Calculated properties

Task: estimate the rev-vdW-DF2 result for a gold substitutional on titanium in NiAs-type TiS (1/18 substitution).
Answer: density of states N(E) averaged over approximately EF ± 0.4 eV 0.687 states/eV per atom

Q: What does r²SCAN+rVV10 give for a tungsten substitutional on vanadium in A15 V3Co (1/24 substitution)?
A: The density of states N(E) averaged over approximately EF ± 0.4 eV is 0.988 states/eV per atom.

Q: What does vdW-DF3-opt1 give for TiCoPtAl (I-4m2)?
A: The density of states N(E) averaged over approximately EF ± 0.4 eV is 0.664 states/eV per atom.

Task: estimate the PBEsol result for Na substituting for Nb (5-fold site) in Ba2Nb5O9 (P4/mmm) (1 in 10).
Answer: density of states N(E) averaged over approximately EF ± 0.4 eV 0.168 states/eV per atom

Q: What does LDA give for CaIrO3 (P6322)?
A: The density of states N(E) averaged over approximately EF ± 0.4 eV is 0.463 states/eV per atom.

Q: What does v2-sregTM give for a gold substitutional on rhodium in Cr3Si-type Nb3Rh (25% Au doping)?
A: The density of states N(E) averaged over approximately EF ± 0.4 eV is 1.008 states/eV per atom.

Q: What does optB88-vdW give for a niobium substitutional on titanium (12-fold site) in Ti2As (P31m) (1/18 substitution)?
A: The density of states N(E) averaged over approximately EF ± 0.4 eV is 0.942 states/eV per atom.

Q: What does r²SCAN-L give for Ca3NTe (Pm-3m)?
A: The density of states N(E) averaged over approximately EF ± 0.4 eV is 0.401 states/eV per atom.

Task: estimate the HSE06 result for a neutral Ta-on-Zr antisite (site 2 of 4) in Zr2Ta2AlC3 (P3m1) (48-atom cell).
Answer: density of states N(E) averaged over approximately EF ± 0.4 eV 0.249 states/eV per atom

Q: What does r2SCAN give for V3Pd5 (Cmmm) (remark: doubtful: the cells may be in different spin or electronic states, so their differences needn't come from the stated change)?
A: The density of states N(E) averaged over approximately EF ± 0.4 eV is 1.039 states/eV per atom.

Task: estimate the N12 result for Pd substituting for Au in Y2AuZn (P4/mmm) (1 in 8).
Answer: density of states N(E) averaged over approximately EF ± 0.4 eV 0.727 states/eV per atom

Task: estimate the BEEF-vdW result for a neutral Ti vacancy (site 1 of 3) in Ti5MoCo4 (P4/mmm) (40-atom cell).
Answer: density of states N(E) averaged over approximately EF ± 0.4 eV 1.035 states/eV per atom

Task: estimate the BEEF-vdW result for La3Ni3Ge2 (Cmcm).
Answer: density of states N(E) averaged over approximately EF ± 0.4 eV 0.812 states/eV per atom

Q: What does r²SCAN+SOC give for a tellurium substitutional on phosphorus (4-fold site) in orthorhombic WP2 (1/24 substitution)?
A: The density of states N(E) averaged over approximately EF ± 0.4 eV is 0.178 states/eV per atom.

Task: estimate the SG4 result for a chlorine substitutional on tellurium (site 1 of 2) in Sc8SiAs3Te4 (R-3m) (1/8 substitution).
Answer: density of states N(E) averaged over approximately EF ± 0.4 eV 0.438 states/eV per atom

Q: What does BEEF-vdW give for neutral antisite cobalt on the gold sublattice in V2Co2Au (P4/mbm) (periodic cell with 30 atoms)?
A: The density of states N(E) averaged over approximately EF ± 0.4 eV is 1.026 states/eV per atom, the spin polarisation near the Fermi level is 1.37 %, the total magnetization of the cell is 1.02 μ_B and the highest spin magnetic moment among all atomic sites is 1.136 μ_B.

Q: What does r2SCAN give for a neutral W vacancy (site 1 of 2) in W2Rh3Co3 (P-6m2) (24-atom cell)?
A: The density of states N(E) averaged over approximately EF ± 0.4 eV is 0.809 states/eV per atom, the spin polarisation near the Fermi level is -29.09 %, the total magnetization of the cell is 11.37 μ_B and the highest spin magnetic moment among all atomic sites is 1.506 μ_B.

Task: estimate the PBEsol result for a zinc substitutional on nickel in CuAu-type NiPt (1/16 substitution).
Answer: density of states N(E) averaged over approximately EF ± 0.4 eV 1.448 states/eV per atom, spin polarisation near the Fermi level -31.67 %, total magnetization of the cell 14.8 μ_B and highest spin magnetic moment among all atomic sites 0.730 μ_B

Q: What does MS0 give for Cu2CdPbTe4 (Fmm2)?
A: The density of states N(E) averaged over approximately EF ± 0.4 eV is 0.306 states/eV per atom.

Q: What does PBEsol give for a gold substitutional on zinc (site 1 of 3) in YbZn11 (I41/amd) (1/22 substitution) (remark: doubtful: the average over energy may be far from the value at the Fermi level itself, and can even change the other way)?
A: The density of states N(E) averaged over approximately EF ± 0.4 eV is 1.123 states/eV per atom.

Task: estimate the rev-vdW-DF2 result for a neutral sulfur monovacancy (site 2 of 3) in Pt2S3 (R-3m) (periodic cell with 30 atoms).
Answer: density of states N(E) averaged over approximately EF ± 0.4 eV 0.317 states/eV per atom

Task: estimate the PBEsol result for neutral antisite lanthanum on the scandium sublattice in LaSc2Zn (P4/mmm) (periodic cell with 32 atoms).
Answer: density of states N(E) averaged over approximately EF ± 0.4 eV 1.165 states/eV per atom

Task: estimate the PBEsol result for neutral antisite germanium on the tin sublattice (site 2 of 4) in Sn4Ge3Si5 (Pmm2) (periodic cell with 24 atoms).
Answer: density of states N(E) averaged over approximately EF ± 0.4 eV 0.107 states/eV per atom

Q: What does r2SCAN give for a neutral platinum monovacancy (next to 2 Ir and 10 Pt) in IrPt7 (Fm-3m) (periodic cell with 32 atoms)?
A: The density of states N(E) averaged over approximately EF ± 0.4 eV is 1.376 states/eV per atom.

Task: estimate the HSE12s result for a neutral nickel monovacancy (next to 4 Fe and 8 Ni) in Fe4Co4Ni5 (I4/m) (periodic cell with 26 atoms).
Answer: density of states N(E) averaged over approximately EF ± 0.4 eV 0.185 states/eV per atom, spin polarisation near the Fermi level 12.64 %, total magnetization of the cell 50.23 μ_B and highest spin magnetic moment among all atomic sites 3.376 μ_B

Q: What does MS-B86bl give for neutral antisite cobalt on the magnesium sublattice in MgRhCoSi (F-43m) (periodic cell with 32 atoms)?
A: The density of states N(E) averaged over approximately EF ± 0.4 eV is 0.388 states/eV per atom, the spin polarisation near the Fermi level is 34.46 %, the total magnetization of the cell is 7.186 μ_B and the highest spin magnetic moment among all atomic sites is 2.029 μ_B.

Q: What does r²SCAN+SOC give for a lithium substitutional on gallium (site 2 of 3) in La2Zn3Ga4Sn (C222) (1/12 substitution)?
A: The density of states N(E) averaged over approximately EF ± 0.4 eV is 0.296 states/eV per atom.

Task: estimate the HSE06 result for Ag substituting for Ir in Ta2NbIr (P42/mmc) (1 in 8).
Answer: density of states N(E) averaged over approximately EF ± 0.4 eV 0.511 states/eV per atom

Task: estimate the r2SCAN result for a neutral W-on-Cr antisite in WCr4 (I4/m) (25-atom cell).
Answer: density of states N(E) averaged over approximately EF ± 0.4 eV 0.648 states/eV per atom

Q: What does optB88-vdW give for Ta3W2Ru (P4/mmm)?
A: The density of states N(E) averaged over approximately EF ± 0.4 eV is 0.559 states/eV per atom.

Q: What does r2SCAN give for a neutral Ta vacancy (site 3 of 3) in Hf3Ta3NbC7 (P1) (28-atom cell)?
A: The density of states N(E) averaged over approximately EF ± 0.4 eV is 0.207 states/eV per atom.

Task: estimate the BEEF-vdW result for neutral antisite lanthanum on the calcium sublattice in CaLa3Se4 (Pm-3m) (periodic cell with 32 atoms).
Answer: density of states N(E) averaged over approximately EF ± 0.4 eV 0.656 states/eV per atom